First-principles data

According to r2SCAN+rVV10, a-(SiO2)0.773(Al2O3)0.166(B2O3)0.061 (remark: a learned potential made the glass) has a density (d) of 2.340 g/cc, an elastic modulus of 73.2 GPa, an average cation coordination number of 3.98, an average bond length of 1.643 Å and an E_form of -2.95 eV per atom.

According to r2SCAN, Co79Zr11Ni10 amorphous alloy (remark: a learned potential made the glass) has a density (d) of 8.582 g/cc, a mean coordination number of 12.5, an average bond length of 2.582 Å and an E_form of -0.000779 eV per atom.

According to r2SCAN, amorphous Ta62B20W18 (remark: a learned potential made the glass) has a density (d) of 15.62 g/cc, a mean coordination number of 12.1, an average bond length of 2.829 Å and an E_form of -0.0297 eV per atom.

According to r2SCAN+rVV10, a-HfO1.106N0.596 (remark: a learned potential made the glass) has a density (d) of 10.01 g/cc, an elastic modulus of 165 GPa, an average cation coordination number of 6.03, an average bond length of 2.129 Å and an E_form of -2.99 eV per atom.

At the r2SCAN+rVV10 level, a-Ga16Ge45Se39 (remark: a learned potential made the glass) shows a density (d) of 4.960 g/cc, an elastic modulus of 49.5 GPa, a mean coordination number of 3.40, an average bond length of 2.474 Å and an E_form of -0.183 eV per atom.

According to r2SCAN+rVV10, a-(ZrO2)0.53(TiO2)0.47 (remark: a learned potential made the glass) has a density (d) of 4.728 g/cc, an elastic modulus of 130 GPa, an average cation coordination number of 6.11, an average bond length of 2.054 Å and an E_form of -3.48 eV per atom.

According to r2SCAN+rVV10, a-Ag5Ge23As35Se37 (remark: a learned potential made the glass) has a density (d) of 4.900 g/cc, an elastic modulus of 29.0 GPa, a mean coordination number of 3.09, an average bond length of 2.494 Å and an E_form of -0.0244 eV per atom.

According to r2SCAN+rVV10, a-(Al2O3)0.205(HfO2)0.398(TiO2)0.398 (remark: a learned potential made the glass) has a density (d) of 5.779 g/cc, an elastic modulus of 136 GPa, an average cation coordination number of 5.57, an average bond length of 1.969 Å and an E_form of -3.42 eV per atom.

According to r2SCAN+rVV10, a-Ga24As26Te50 (remark: a learned potential made the glass) has a density (d) of 5.247 g/cc, an elastic modulus of 26.5 GPa, a mean coordination number of 2.99, an average bond length of 2.619 Å and an E_form of -0.117 eV per atom.

At the r2SCAN+rVV10 level, amorphous B31Si30Mg27Al12 oxide (remark: a learned potential made the glass) shows a density (d) of 2.529 g/cc, an elastic modulus of 77.4 GPa, an average cation coordination number of 3.98, an average bond length of 1.716 Å and an E_form of -2.87 eV per atom.

At the r2SCAN+rVV10 level, a-La0.51Al0.34Zr0.15O1.225N0.233 (remark: a learned potential made the glass) shows a density (d) of 5.254 g/cc, an elastic modulus of 97.9 GPa, an average cation coordination number of 5.63, an average bond length of 2.270 Å and an E_form of -3.20 eV per atom.

At the r2SCAN level, Ni64Zr19Ti17 amorphous alloy (remark: a learned potential made the glass) shows a density (d) of 7.674 g/cc, a mean coordination number of 12.0, an average bond length of 2.672 Å and an E_form of -0.324 eV per atom.

At the r2SCAN+rVV10 level, a-(HfO2)0.464(Lu2O3)0.192(Al2O3)0.132(SiO2)0.212 (remark: a learned potential made the glass) shows a density (d) of 7.153 g/cc, an elastic modulus of 128 GPa, an average cation coordination number of 5.59, an average bond length of 2.051 Å and an E_form of -3.52 eV per atom.

At the r2SCAN level, Ni56Mo14Si23B7 amorphous alloy (remark: a learned potential made the glass) shows a density (d) of 7.868 g/cc, a mean coordination number of 11.9, an average bond length of 2.500 Å and an E_form of -0.256 eV per atom.

At the r2SCAN level, amorphous Fe57Co21Ta12Cr10 (remark: a learned potential made the glass) shows a density (d) of 9.370 g/cc, a mean coordination number of 12.8, an average bond length of 2.635 Å and an E_form of 0.148 eV per atom.

At the r2SCAN+rVV10 level, a-(SnO2)0.61(ZnO)0.25(GeO2)0.14 (remark: a learned potential made the glass) shows a density (d) of 6.119 g/cc, an elastic modulus of 113 GPa, an average cation coordination number of 5.33, an average bond length of 2.020 Å and an E_form of -1.70 eV per atom.